Simulation summary

We ran transition-state theory with Eckart tunneling on r2SCAN-D4//ωB97X-D3(BJ) on the gas-phase protolysis Cu(iPr-amd) + CH3OH → Cu(CH3O) + HiPr-amd (HiPr-amd: N,N'-diisopropylacetamidine, iPr-amd: N,N'-diisopropylacetamidinate) (remark: the same calculation in ωB97M-V missed its lab check on rates; in ωB97M-V at 300 °C it's limited by the products' separation, so only an upper bound; overstated, as the saddle lies below the reactants; the pair may be trapped as a complex) and found that its log10 rate constant (cm3 molecule-1 s-1, 100 °C, high-P limit) is -16.5, its log10 rate constant (cm3 molecule-1 s-1, 200 °C, high-P limit) is -14.8, its log10 rate constant (cm3 molecule-1 s-1, 300 °C, high-P limit) is -13.6 and its log10 rate constant (cm3 molecule-1 s-1, 400 °C, high-P limit) is -12.9. We ran transition-state theory with Eckart tunneling on PBE0-D3(BJ)//ωB97X-D3(BJ) on the gas-phase protolysis Ru(EtCp)2 + HCOOH → Ru(EtCp)(HCOO) + EtCpH (EtCpH: 1-ethylcyclopentadiene) (remark: the same calculation in ωB97M-V missed its lab check on rates) and found that its log10 rate constant (cm3 molecule-1 s-1, 100 °C, high-P limit) is -38.9, its log10 rate constant (cm3 molecule-1 s-1, 200 °C, high-P limit) is -33.8, its log10 rate constant (cm3 molecule-1 s-1, 300 °C, high-P limit) is -30.4 and its log10 rate constant (cm3 molecule-1 s-1, 400 °C, high-P limit) is -28.0. When the gas-phase reaction Si(CH3)3(OCH3) + Si(OCH3)(OSiH3)3 → Si(CH3)3(OSi(OSiH3)3) + CH3OCH3 (second reactant: a molecular model of a methoxy group; surface modeled: silica) is calculated with transition-state theory with Eckart tunneling on PBE0-D3(BJ)//ωB97X-D3(BJ) (remark: not checked against measurements), the log10 rate constant (cm3 molecule-1 s-1, 100 °C, high-P limit) is -60.2, the log10 rate constant (cm3 molecule-1 s-1, 200 °C, high-P limit) is -51.2, the log10 rate constant (cm3 molecule-1 s-1, 300 °C, high-P limit) is -45.3 and the log10 rate constant (cm3 molecule-1 s-1, 400 °C, high-P limit) is -41.1. We ran transition-state theory with Eckart tunneling on r2SCAN-D4//ωB97X-D3(BJ) on the gas-phase reaction Zr(N(CH3)2)4 + SiH3NHSiH3 → Zr(N(SiH3)2)(N(CH3)2)3 + HN(CH3)2 (second reactant: a molecular model of an imide bridge; surface modeled: silicon nitride) (remark: not checked against measurements; overstated, as the saddle lies below the reactants) and found that its log10 rate constant (cm3 molecule-1 s-1, 100 °C, high-P limit) is -15.7, its log10 rate constant (cm3 molecule-1 s-1, 200 °C, high-P limit) is -15.8, its log10 rate constant (cm3 molecule-1 s-1, 300 °C, high-P limit) is -15.8 and its log10 rate constant (cm3 molecule-1 s-1, 400 °C, high-P limit) is -15.7.